First-principles data

When the reaction tBuCOOH → C5H9O2* + H* (by C-H scission; tBuCOOH = pivalic acid) on clean Mo(110) surface (1.12 nm² supercell) is calculated with RPBE//r2SCAN+rVV10 (remark: r2SCAN+rVV10 missed its lab check on barriers), the activation barrier from the adsorbed state is 1.13 eV and the E$_{TS}$ relative to the separated reactants is 0.82 eV. We ran r2SCAN+rVV10 on the etch step (*Si)2GeCl2 + Cl2(g) → (*Si)GeCl3 + *SiCl (Cl2 breaking the Ge-Si back bond; once the site has reacted with 1 Cl2; Ge in place of the reacting Si atom) on (2×1) Si(100) with Cl on every dimer atom, one each (1.18 nm² surface cell) (remark: this method missed its lab check on barriers; a lower path may exist; includes the strain of a crowded layer) and found that its activation energy from the adsorbed state is 0.56 eV, its transition state energy with respect to the separated reactants is 0.37 eV, its barrier height for the reverse reaction is 2.76 eV and its max_(i<j) (E$_j$ − E$_i$) along the reaction path is 0.56 eV. We ran r2SCAN+rVV10 on the reaction O-H* + PCl3 → O-PCl2* + HCl on amorphous HfO$_2$ with 6.7×10¹⁴ OH/cm² (1.19 nm² supercell) (remark: this method missed its lab check on barriers; one patch of a glass that a learned potential made; other bonds change too) and found that its activation barrier from the adsorbed state is 0.49 eV and its E$_{TS}$ relative to the separated reactants is -0.30 eV. We ran rev-vdW-DF2//r2SCAN+rVV10 on the reaction O-H* + HfCl4 → O-HfCl3* + HCl (first ligand exchange) on AlN(10$\bar{1}$0) surface with every top-layer Al capped by one OH and every top-layer N capped by one H (0.93 nm² surface cell) (remark: r2SCAN+rVV10 missed its lab check on barriers; a lower path may exist) and found that its activation energy from the adsorbed state is 1.17 eV and its E$_{TS}$ relative to separated reactants is -0.88 eV. When the reaction Si2H6(g) → Si2H5* + H* (dissociative adsorption; Si2H5 goes to the Ge atom and H to the Si atom) at the two atoms of one dimer (bare Si and bare Ge) on 2×1-reconstructed clean Si(001) (2.36 nm² surface cell) is calculated with RPBE//r2SCAN+rVV10 (remark: r2SCAN+rVV10 missed its lab check on barriers), the activation energy from the adsorbed state is 0.34 eV, the E$_{TS}$ relative to separated reactants is 0.45 eV, the reverse activation barrier E$_a$(rev) is 1.66 eV and the ΔE‡_overall, largest rise from any state to a subsequent one is 0.45 eV. When the reaction Mo(C6H6)2 → Mo(C6H6)* + C6H6* on clean Co(0001) surface (0.84 nm² supercell) is calculated with RPBE//r2SCAN+rVV10 (remark: r2SCAN+rVV10 missed its lab check on barriers; a higher saddle may lie on the way; crowded by its periodic images; the adsorbed molecule has a nearly broken bond; the saddle covers only part of the step), the activation barrier from the adsorbed state is 0.77 eV. When the reaction N2(g) → N2* (addition to dangling bonds; one N atom bonds to each site) at an atom of a step's edge and a top atom bonded to it (bare Si and bare C) on H-covered 4H-SiC(000$\bar{1}$) with bilayer steps, apart from the reacting sites (2.62 nm² surface cell) is calculated with RPBE//r2SCAN+rVV10 (remark: r2SCAN+rVV10 missed its lab check on barriers), the activation energy from the adsorbed state is 1.29 eV, the E$_{TS}$ relative to separated reactants is 1.40 eV, the reverse activation barrier E$_a$(rev) is 0.10 eV and the ΔE‡_overall, largest rise from any state to a subsequent one is 1.40 eV. When the reaction C5HF6O2* + H* → Hhfac at a full inhibitor layer of hexafluoroacetylacetone (enol) (bound by Hhfac + NH2* → C5HO2F6* + NH3; 1.7 per nm²) on amorphous Si$_3$N$_4$ surface with 4.3 NH$_2$ nm⁻² and 4.3 NH nm⁻² (1.16 nm² supercell) is calculated with r2SCAN+rVV10 (remark: this method missed its lab check on layers' densities and losses; its edge-sharing tetrahedra may be unusually reactive; one patch of a glass that a learned potential made; the slab has a lower form), the activation energy (E$_{act}$) is 3.82 eV, the E$_{rxn}$, adsorbed final state is 3.36 eV, the ΔE$_{rxn}$ to the separated products is 4.19 eV and the gaseous product desorption energy is 0.83 eV. We ran ωB97M-V//r2SCAN+rVV10 on the reaction O-H* + SiMe3(NEt2) → O-SiMe2(NEt2)* + CH4 (first ligand exchange) on α-cristobalite SiO$_2$(101) terminated by 4.9 non-geminal single silanol groups per nm² (1.63 nm² surface cell) (remark: r2SCAN+rVV10 missed its lab check on barriers) and found that its activation energy from the adsorbed state is 1.94 eV, its E$_{TS}$ relative to separated reactants is 0.98 eV, its ΔE‡_rev (adsorbed products) is 3.10 eV and its maximum uphill energy along the full pathway through desorption, from any state to any later one is 1.94 eV. When the reaction GeH2* → Ge* + H2(g) (elimination from an adsorbed fragment; the group's H leaves with one of its own H atoms) bridging the two atoms of one dimer (Ge and Ge) on Ge(001) 2×1 surface without co-adsorbates (2.56 nm² surface cell) is calculated with HSE06-D3(BJ)//r2SCAN+rVV10 (remark: not checked against measurements; the surface rearranged as it relaxed), the forward reaction barrier, E$_a$,fwd is 1.10 eV and the ΔE‡_rev (adsorbed products) is 0.56 eV. When the etch step *TiF2 + HF(g) → *TiF2-F + H (on 1 O) (HF splitting its H-F bond; once the site has reacted with 2 HF) on bare tetragonal SrTiO3(001), TiO2-ended (1.21 nm² cell) is calculated with ωB97M-V//r2SCAN+rVV10 (remark: not checked against measurements; a barrierless path may exist; a lower path may exist; the reference surface relaxed to a lower form), the activation energy barrier, intermediate as reference is 0.30 eV and the transition state energy with respect to the separated reactants is -0.34 eV. When the reaction O-H* + Ru(EtCp)2 → O-Ru(EtCp)* + EtCpH (Ru(EtCp)2 = bis(ethylcyclopentadienyl)ruthenium) on Cu$_2$O(100) with 5.6×10¹⁴ cm⁻² bridging OH (copper native oxide model) (1.43 nm² supercell) is calculated with optB88-vdW//r2SCAN+rVV10 (remark: r2SCAN+rVV10 missed its lab check on barriers), the activation barrier from the adsorbed state is 2.20 eV and the E$_{TS}$ relative to the separated reactants is 1.03 eV. We ran rev-vdW-DF2//r2SCAN+rVV10 on the reaction O-H* + Mo(PhEt)2 → O-Mo(PhEt)(PhEt·H)* (Mo(PhEt)2 = bis(ethylbenzene)molybdenum) on amorphous TiO$_2$ with 4.1×10¹⁴ OH/cm² (1.46 nm² supercell) (remark: r2SCAN+rVV10 missed its lab check on barriers; a lower path may exist; a spin crossing wasn't calculated; a structure isn't fully relaxed; an electron probably moves on adsorption; its electronic state is in doubt; one patch of a glass that a learned potential made; the adsorbed molecule is an ion; the path was followed in a higher electronic state) and found that its activation barrier from the adsorbed state is 1.38 eV. We ran ωB97M-V//r2SCAN+rVV10 on the reaction O-H* + HfI4 → O-HfI3* + HI (first ligand exchange) on hydroxylated α-Al$_2$O$_3$(0001) with 15.3 bridging OH/nm² (1.37 nm² surface cell) (remark: r2SCAN+rVV10 missed its lab check on barriers; a lower path may exist; a more strongly bound state lies off this path) and found that its activation energy from the adsorbed state is 1.30 eV. When the etch step HBr(g) → Br (on 3 W) + H (on 3 W) (HBr breaking its H-Br bond) on clean W(110) surface (1.13 nm² surface cell) is calculated with r2SCAN+rVV10 (remark: not checked against measurements; no saddle was found; the barrier from the intact adsorbed state is unknown), the transition-state energy relative to the initial state of the path is 0.00 eV. When the reaction Si(nBu)(OH)3 → Si(nBu)(OH)2* + OH* (Si(nBu)(OH)3 = butyltrihydroxysilane) on clean Ru(0001) surface (1.01 nm² supercell) is calculated with RPBE//r2SCAN+rVV10 (remark: r2SCAN+rVV10 missed its lab check on barriers), the activation barrier from the adsorbed state is 0.63 eV and the E$_{TS}$ relative to the separated reactants is 0.87 eV.